triclinic Au1 Cd1 Cu1 Ge1 S3 Te1 (P1, no. 1) / r2SCAN (remark: without LO-TO splitting) / highest Γ-point phonon frequency 355 cm-1
orthorhombic Ni1 O1 Zr3 (Cmcm, no. 63), +0.75% biaxial strain in the (010) plane / r2SCAN / maximum first-shell O–neighbour separation r$_{max}$ 2.327 Å / out-of-plane strain normal to (010) -0.615 %
Zr6HfAl (P-6m2) / r2SCAN / volume 22.3 Å³/atom
monoclinic Cu$_2$SiS$_3$, +1.2% uniaxial strain along [001] / r2SCAN (remark: without LO-TO splitting) / highest Γ-point phonon frequency 551 cm-1
tetragonal Au3 Zn2 (I4/mmm, no. 139) / r2SCAN+SOC / electronic DOS in a window of about ±0.2 eV centered on the Fermi energy 0.246 states/eV per atom
cubic Be3 Se4 Zn1 (P-43m, no. 215), +1% biaxial strain in the (110) plane / r2SCAN / D$_{calc}$ 4.498 g/cc / avg. NN distance r$_{NN}$ 2.282 Å / shortest center-to-vertex distance in the Be coordination polyhedron 2.263 Å / maximum first-shell Be–neighbour separation r$_{max}$ 2.279 Å / out-of-plane strain normal to (110) -0.527 %
triclinic Br2 Nb1 Te2 (P-1, no. 2) / r2SCAN+D3(BJ) / electron effective mass 0.85 m0
GaAlAsSb (Pmm2), -0.5% biaxial strain in the (001) plane / AK13 / theoretical direct band gap 1.262 eV
orthorhombic F5 K1 Na1 O1 Rb1 Ti1 (Imm2, no. 44) / DD-r2SCANH+SOC / theoretical electronic band gap 9.41 eV
monoclinic Ca3 Nb2 O8 (C2/m, no. 12) / PBEsol / static dielectric constant ε$_0$ 18.3; vs measured: Ca3 Nb2 O8 (phase not stated): static permittivity = 41 (ceramic, at 8.6 GHz)
rhombohedral As2 B5 Bi2 Sb1 (R3m, no. 160) / TASK / harmonic average of the effective mass of holes over crystal directions 0.149 m0
orthorhombic Al3 As1 P2 (Pmm2, no. 25) / PBEsol / harmonic average of the effective mass of holes over crystal directions 0.413 m0 / Voigt–Reuss–Hill shear modulus 43.62 GPa / polycrystalline Young's modulus (Hill) 111.1 GPa / Poisson's ratio ν$_H$ in the Hill approximation 0.274 / empirical-model Hv 6.586 GPa